Calculated properties

With DD-PBE0 on HSE06 geometries, we obtain for the Si-N pair (SiLa–NO) in hexagonal La2O3 (space group P-3m1) (charge +1, spin 1/2, on the O site with 6 La at a mean 2.73 Å, about Cs symmetry, nucleus: La with 6 O at 2.37 to 2.68 Å and 1 N at 2.69 Å, 2.69 Å from the atom with the most spin, mean of 2 alike) (remark: this charge is never the stable one; the isotropic part lacks core polarization) a ¹³⁹La isotropic hyperfine coupling constant of -16.0 MHz and a lanthanum-139 axial hyperfine parameter b (with A∥ = a + 2b) of 3.09 MHz.